tetragonal strontium aluminum niobate (space group No. 123) (under uniaxial strain of -0.75% in the [100] direction) was studied in mBJ, where its hole mass (harmonic mean over directions) equals 1.436 m_e.
monoclinic calcium tellurite (space group No. 11) was studied in BLYP, where its hole mass (harmonic mean over directions) equals 6.440 m_e.
Within LDA (VWN), monoclinic YInAlN<sub>3</sub> (space group No. 4) (remark: doubtful) is found to have a hole mass (harmonic mean over directions) of 1.901 m_e.
Within LDA, hexagonal CdZnS<sub>2</sub> (space group No. 186) ((10-10)-plane biaxial strain: -2%) is found to have a hole mass (harmonic mean over directions) of 0.391 m_e, an energy relative to the unstrained cell of 5.904 meV/atom and a mean in-plane stress, positive in tension of -2.219 GPa.
Within PBEsol, NaMnAs (space group P4/nmm) (-1.2% biaxial strain in the (110) plane) (remark: doubtful: the gap is so narrow that the bands may be inverted) is found to have a hole mass (harmonic mean over directions) of 0.377 m_e.
Within r2SCAN, a 2D sheet of HfTe<sub>2</sub>I<sub>2</sub> is found to have a hole mass (harmonic mean over directions) of 1.961 m_e.
Within rSCAN, tetragonal yttrium orthoniobate (space group No. 115) (remark: doubtful) is found to have a hole mass (harmonic mean over directions) of 1.390 m_e.
Within rev-vdW-DF2, SrCaTi2O6 (space group I4mm) is found to have a hole mass (harmonic mean over directions) of 1.240 m_e.
monoclinic InGa<sub>2</sub>AlAs<sub>4</sub> (space group No. 8) was studied in TASK, where its hole mass (harmonic mean over directions) equals 0.197 m_e.
monoclinic LaYTa<sub>2</sub>O<sub>8</sub> (space group No. 5) was studied in PBE, where its hole mass (harmonic mean over directions) equals 2.012 m_e.
Within r2SCAN, monoclinic YSc<sub>2</sub>GaN<sub>4</sub> (space group No. 12) is found to have a hole mass (harmonic mean over directions) of 0.329 m_e.
Within optB88-vdW, cubic Al<sub>4</sub>PAs<sub>3</sub> (space group No. 215) is found to have a hole mass (harmonic mean over directions) of 0.264 m_e, a shear modulus (Hill average) of 43.89 GPa, a Young's modulus (Hill average) of 109.1 GPa, an elastic constant C11 of 111.3 GPa and an elastic constant C12 of 50.66 GPa.
Within PBEsol, tetragonal BST 50/50 (space group No. 99) ((001) plane strained biaxially by +3%, remaining dimensions unchanged) (remark: doubtful) is found to have a hole mass (harmonic mean over directions) of 1.232 m_e.
Within PBEsol, tetragonal BaSrZr<sub>2</sub>O<sub>6</sub> (space group No. 123) ((110)-plane biaxial strain: -1.6%) is found to have a hole mass (harmonic mean over directions) of 1.226 m_e.
orthorhombic Ba<sub>2</sub>CaTi<sub>3</sub>O<sub>9</sub> (space group No. 38) ((001)-plane biaxial strain: -0.75%) was studied in PBE (remark: doubtful), where its hole mass (harmonic mean over directions) equals 1.339 m_e.
Within PBEsol, BaCaTiO4 (space group I4mm) is found to have a hole mass (harmonic mean over directions) of 1.329 m_e.
rhombohedral Cd<sub>2</sub>SnSiO<sub>6</sub> (space group No. 146) ((10-10)-plane biaxial strain: -2.4%) was studied in PBEsol (remark: doubtful), where its hole mass (harmonic mean over directions) equals 2.598 m_e and its energy relative to the unstrained cell equals 11.06 meV/atom.
BaPbZr2O6 (space group P4/mmm) was studied in GLLB-SC (remark: doubtful), where its hole mass (harmonic mean over directions) equals 1.720 m_e.
Within LDA, orthorhombic SnGeSe<sub>2</sub> (space group No. 26) ((001)-plane biaxial strain: -1.5%) is found to have a hole mass (harmonic mean over directions) of 0.301 m_e.
rhombohedral potassium metaniobate (space group No. 160) was studied in mBJ (remark: doubtful), where its hole mass (harmonic mean over directions) equals 1.882 m_e.
tetragonal titanium orthosilicate (space group No. 82) ((110)-plane biaxial strain: +0.5%) was studied in PBE (remark: doubtful), where its hole mass (harmonic mean over directions) equals 1.652 m_e.
tetragonal Ba<sub>2</sub>ZrTiO<sub>6</sub> (space group No. 123) was studied in r2SCAN (remark: doubtful), where its hole mass (harmonic mean over directions) equals 1.353 m_e.
orthorhombic GaAlPAs (space group No. 25) (under uniaxial strain of -2.4% in the [010] direction) was studied in WC, where its hole mass (harmonic mean over directions) equals 0.209 m_e.
ScIn2AlO6 (space group P-6m2) was studied in PBE (remark: doubtful), where its hole mass (harmonic mean over directions) equals 2.572 m_e.
Within r2SCAN, vacancy-ordered double perovskite dicesium tin hexaiodide (remark: doubtful) is found to have a hole mass (harmonic mean over directions) of 0.911 m_e.
trigonal W<sub>2</sub>Mo<sub>2</sub>S<sub>7</sub>Se (space group No. 156) ((0001)-plane biaxial strain: -1%) was studied in PBEsol, where its hole mass (harmonic mean over directions) equals 0.903 m_e.
monoclinic GeHf<sub>2</sub>N<sub>4</sub> (space group No. 11) was studied in optB88-vdW (remark: doubtful), where its hole mass (harmonic mean over directions) equals 1.288 m_e.
monoclinic Ga<sub>8</sub>Te<sub>3</sub>Se<sub>3</sub>S<sub>2</sub> (space group No. 6) was studied in PBE+D3, where its hole mass (harmonic mean over directions) equals 0.224 m_e.
Within PBE, rhombohedral InGaO<sub>3</sub> (space group No. 155) (remark: doubtful) is found to have a hole mass (harmonic mean over directions) of 2.226 m_e.
Within PBE, cubic CdSc<sub>2</sub>O<sub>4</sub> (space group No. 227) (remark: doubtful) is found to have a hole mass (harmonic mean over directions) of 0.888 m_e.
Within PBEsol, monoclinic SbFeO<sub>2</sub>F<sub>2</sub> (space group No. 15) ((100)-plane biaxial strain: -1%) (remark: doubtful) is found to have a hole mass (harmonic mean over directions) of 1.017 m_e.
Within PBEsol, monoclinic MgCdZn<sub>2</sub>Si<sub>2</sub>O<sub>8</sub> (space group No. 5) (remark: doubtful) is found to have a hole mass (harmonic mean over directions) of 2.805 m_e.